Computed values

TASK run on O-site N near the a-Al2O3/a-InGaZn4O7 interface, distance from interface 1 into the amorphous Al2O3: 0.3 Å (remark: one site in one model; the glass itself may hold the carrier; the same calculation in HSE06 missed its lab check) finished: (+1/-1) charge transition level above the VBM of amorphous InGaZn4O7 = 0.32 eV
PBEsol on HSE06 geometries run on beta-Ga2O3 in C2/m, #12, Al–Ca defect pair (AlGa–CaGa), charge 0, spin 1/2, on the Ga site with 6 O at a mean 2.00 Å and the Ga site with 6 O at a mean 2.00 Å, about C1 symmetry, nucleus: Ga with 4 O at 1.79 to 1.88 Å, 3.37 Å from the atom with the most spin (remark: the isotropic part lacks core polarization) finished: A_iso(⁶⁹Ga) = -16.7 MHz, dipolar hyperfine coupling T(⁶⁹Ga) (A∥ = A_iso + 2T) = 0.61 MHz
r2SCAN on r2SCAN+rVV10 geometries run on hydrogenated amorphous silicon carbide (SiC:H) with 42% H (modelled as Si40C44H60), reaction Si-CH3 + H2S → Si-SH + CH4 of one molecule with one Si-CH3 bond, at the bond with the lowest transition state found (remark: barely checked against measurements; the glass is a bond-switching model; probably about 0.2 eV too low, to judge by coupled cluster on molecules) finished: energy barrier relative to the most stable pre-reaction complex at the bond = 1.94 eV
HSE run on one added water molecule (whole or as two hydroxyls) in amorphous In-Ga-Zn oxide (In:Ga:Zn = 1:4:1), mean over sites beside voids, Fermi level at the conduction band minimum, against water vapour (remark: a learned potential made the glass; not checked against measurements, and a related check on crystals missed; without dispersion) finished: formation energy for the two-OH form at charge 0 = -0.47 eV, E_f at q = 0, intact molecule = -0.17 eV
r2SCAN+rVV10 run on AlN, layered hexagonal, buckling suppressed by constraint, cation-site dopants Zn (16.7%) and Si (16.7%), film constrained in plane to the (0001) net of the wurtzite phase, equibiaxial strain -2%, alloy modeled by one Al32Zn8Si8N48 SQS (remark: not checked against measurements) finished: a-axis lattice parameter = 3.036 angstrom, cell length c = 4.934 angstrom
optB86b-vdW on r2SCAN geometries run on NbN in P-6m2, Ge migration by the vacancy mechanism, on N's site, paired with a vacancy of N (remark: the same calculation in r2SCAN missed its lab check; a structure wasn't relaxed in its final electronic state) finished: E_a for diffusion at constant c_v = 3.27 eV
r2SCAN ΔSCF run on amorphous indium zinc oxide with an atomic In:Zn ratio of 1:5, defect-free quenched configuration #4 (remark: such values missed their lab check; a learned potential made the glass) finished: shift in the average binding-energy separation (O 1s minus In 3d) with respect to crystalline In2O3 = -0.07 eV, shift in the average binding-energy separation (O 1s minus Zn 2p) with respect to crystalline ZnO = -0.39 eV
HSE run on monoclinic ZrO2, Zr-site Ga (GaZr), charge +2, spin 3/2, about C1 symmetry, nucleus: O with 3 Zr at 2.09 to 2.17 Å and 1 O at 2.30 Å, 5.15 Å from the atom with the most spin (remark: a lower, rearranged state exists) finished: l = 1 component of the spin population in the atom's PAW sphere = 0.258 electrons
transition-state theory with Eckart tunneling on ωB97M-V//ωB97X-D3(BJ) run on gas-phase ligand-exchange reaction RuH3(O)F + SiH4 → RuH4(O) + SiH3F (remark: not checked against measurements; a species has a lower, rearranged form) finished: decadic logarithm of the fraction of reactive collisions in the infinite-pressure limit at 100 °C = -7.1, decadic logarithm of the fraction of reactive collisions in the infinite-pressure limit at 200 °C = -6.4, decadic logarithm of the fraction of reactive collisions in the infinite-pressure limit at 300 °C = -6.0, decadic logarithm of the fraction of reactive collisions in the infinite-pressure limit at 400 °C = -5.7
r²SCAN run on V_Si near the interface of SiO2 on polar 4H-SiC surfaces (interface model 3), 3.2 Å into 4H-SiC from interface 1 (Si face, (0001), 4H-SiC/SiO2), site bonded to 4 C (remark: one site in one model; the defect moves or rebonds away from this site; the same calculation in HSE06 missed its lab check) finished: +2/+1 CTL referenced to the 4H-SiC VBM = 0.75 eV
B3LYP-D4/C-PCM run on NH3-assisted hydrolysis of the Ge–Si bond in the SiGe cluster model GeH(SiH3)2-SiH3 in aqueous solution, 3 additional explicit water molecules, 1 M etchant, direct pathway without adduct formation (remark: this method missed its lab check; ωB97M-V's barriers for Ge and SiGe are far above those from measured etch rates) finished: rise in G at 25 °C evaluated between the same two points as the ωB97M-V barrier = 181.8 kJ mol⁻¹
ωB97X-D3(BJ) run on reaction Sn(CH3)4(g) + SiH3N(CH3)2(g) → Sn(N(CH3)2)(CH3)3(g) + SiH3CH3(g) (ligand exchange) finished: reacting Sn-C bond length in reactant 1 = 2.14 angstrom, Mayer bond order (MBO) of the reactive Sn–C bond in the first reactant = 1.02, Sn partial charge in the first reactant (Hirshfeld scheme) = 0.52 e, length of the reacting Si–N bond in the second reactant = 1.72 angstrom, MBO of the reacting Si–N bond in reactant 2 = 1.11, Hirshfeld charge of the silicon atom in the second reactant = 0.34 e